Computed values

Q: What does r²SCAN give for Ti incorporated on the Sc sublattice in ordered Sc0.4In0.4Al0.2N in R-3m, No. 166 (sublattice concentration 1/8) (remark: doubtful: the moment doesn't fit the electron count, so bands are partly filled on this k-mesh)?
A: The cell spin magnetic moment is 0.687 Bohr magnetons and the largest atomic spin magnetic moment is 0.414 Bohr magnetons.

Q: What does HSE06 give for Sb substituting for Bi in Sr2ZnPBi in P-1 (1 in 6)?
A: The calculated width of the largest electronic gap close to EF is 0.899 eV and the calculated occupied-unoccupied gap is 0.899 eV.

Q: What does HSE06 give for the (001) surface of Hf5Bi4 in I4/m (3.8 Å film)?
A: The mean density of states in a window of roughly ±0.2 eV centred on EF is 0.778 states/eV per atom.

Q: What does PBEsol give for Pd6Ag5Sn in P2/m?
A: The mean density of states in a window of roughly ±0.4 eV centred on EF is 0.321 states/eV per atom.

Q: What does r2SCAN-L give for Au incorporated on the Ir sublattice (site 1 of 2) in TaIr in Pmma, No. 51 (sublattice concentration 1/12)?
A: The mean density of states in a window of roughly ±0.4 eV centred on EF is 0.750 states/eV per atom.

Task: estimate the PBEsol result for the (100) SrAgTaS4 surface in P2_1/m, No. 11 (11.8 Å thick film).
Answer: ionization energy 5.77 eV

Task: estimate the HSE06 result for the (101) surface of La3Ta2N6 in I4/mmm (11.9 Å film).
Answer: mean density of states in a window of roughly ±0.2 eV centred on EF 0.116 states/eV per atom

Task: estimate the r²SCAN result for CaMnIrO4 in P2/m, No. 10.
Answer: calculated VBM–CBM gap 0.00 eV

Task: estimate the LDA result for Ca2AlGa7 in C222 (remark: doubtful: it includes the strain energy of another functional's geometry).
Answer: E_form -0.40 eV atom⁻¹

Q: What does optPBE-vdW give for the (010) Ag2ZnIn2S5 surface in Cm, No. 8 (4.0 Å thick film) (remark: doubtful: it includes the strain energy of another functional's geometry)?
A: The E_surf is 0.42 J/m^2.

Q: What does r2SCAN+D3(BJ)-ATM give for a neutral Y interstitial in YB in R-3m, No. 166 (B-rich limit, 28-atom supercell)?
A: The E_form is 5.30 eV.

Q: What does PBEsol give for Al incorporated on the Co sublattice (next to 8 Co and 4 Ir) in Ir3Co5 in I4/mmm, No. 139 (sublattice concentration 1/20)?
A: The mean density of states in a window of roughly ±0.4 eV centred on EF is 1.337 states/eV per atom, the electron spin polarization in an energy window around EF is -11.72 %, the cell spin magnetic moment is 24.59 Bohr magnetons and the largest atomic spin magnetic moment is 1.847 Bohr magnetons.

Task: estimate the PBEsol result for a neutral Mn vacancy defect in FrMnSb in P4/nmm, No. 129 (24-site supercell).
Answer: cell spin magnetic moment 3.079 Bohr magnetons and largest atomic spin magnetic moment 3.794 Bohr magnetons

Q: What does r2SCAN+rVV10 give for neutral antisite Te on the In sublattice (site 4 of 4) in ordered In0.5Ga0.5Se0.875Te0.125 in P1, No. 1 (32-site supercell)?
A: The cell spin magnetic moment is 1 Bohr magnetons and the largest atomic spin magnetic moment is 0.334 Bohr magnetons.

Q: What does PBEsol give for the (11-20) CoOsF6 surface in R-3, No. 148 (5.2 Å thick film)?
A: The E_surf is 0.87 J/m^2.

Task: estimate the r²SCAN result for the (11-20) surface of Sr2AgO2Br in R-3m (4.0 Å film).
Answer: E_surf 0.62 J/m^2

Q: What does r2SCAN+SOC give for the (100) V5GaAl2 surface in I4/mmm, No. 139 (5.5 Å thick film) (remark: doubtful: it includes the strain energy of another functional's geometry)?
A: The E_surf is 2.16 J/m^2.

Task: estimate the r2SCAN+rVV10 result for Ir4CuAl5 in P4/mmm, No. 123.
Answer: mean density of states in a window of roughly ±0.4 eV centred on EF 0.217 states/eV per atom

Task: estimate the rev-vdW-DF2 result for Rh3Ga in Pmmn (remark: doubtful: it includes the strain energy of another functional's geometry).
Answer: E_form -0.27 eV atom⁻¹

Q: What does r²SCAN give for Fe incorporated on the Co sublattice in CoGa2 in Fddd, No. 70 (sublattice concentration 1/12)?
A: The substitution energy is -0.02 eV.

Q: What does PBEsol give for the (100) surface of ZrRuPdGa in I-4m2 (8.4 Å film)?
A: The mean density of states in a window of roughly ±0.2 eV centred on EF is 0.554 states/eV per atom.

Q: What does r²SCAN give for a neutral Si-on-Ge antisite in GeSi5 in P-6m2 (48-atom cell, Si-rich)?
A: The E_form is 0.13 eV.

Task: estimate the SCAN+rVV10 result for the neutral Li interstitial in Cd3STe2 in Imm2, No. 44 (30-site supercell).
Answer: calculated width of the largest electronic gap close to EF 0.793 eV and calculated occupied-unoccupied gap 0.000 eV

Task: estimate the r2SCAN+rVV10 result for InAsO4 in I41/amd.
Answer: directionally averaged hole effective mass (harmonic mean) 3.133 m_0

Q: What does PBEsol give for MgGe2O5 in Pbam?
A: The directionally averaged hole effective mass (harmonic mean) is 2.525 m_0.

Q: What does r²SCAN give for the (100) surface of MoRu2Ni in Imm2 (4.1 Å film)?
A: The mean nearest-neighbour distance is 2.466 angstrom, the slab thickness d between the centres of the outermost atoms is 2.512 angstrom and the separation of the closest pair of atoms is 2.441 angstrom.

Q: What does r²SCAN give for Pb incorporated on the Al sublattice (site 1 of 2) in In4Al2P3As3 in P3m1, No. 156 (sublattice concentration 1/8)?
A: The substitution energy is 1.88 eV.

Q: What does HSE06 give for the (001) surface of CoCu2 in P2/m (12.3 Å film)?
A: The E_vac − EF is 4.83 eV.

Q: What does PBEsol give for NbAuAl in P-6m2, No. 187?
A: The mean density of states in a window of roughly ±0.4 eV centred on EF is 0.628 states/eV per atom.

Task: estimate the r2SCAN+D3(BJ) result for a neutral Ga vacancy defect (site 5 of 8) in a sheet of ordered GaTe0.5Se0.25S0.25 (32-site supercell).
Answer: cell spin magnetic moment 1 Bohr magnetons and largest atomic spin magnetic moment 0.271 Bohr magnetons

Q: What does PET-OMat-S (machine-learned potential) give for Mg5AgIn4 in P4/mmm, No. 123 (remark: without LO-TO splitting)?
A: The highest phonon wavenumber at q = 0 (without LO–TO splitting) is 218 cm^-1.

Q: What does r²SCAN give for Ca substituting for K (site 2 of 2) in K2Cu2GeS4 in P2/c (1 in 8)?
A: The substitution energy is 0.07 eV.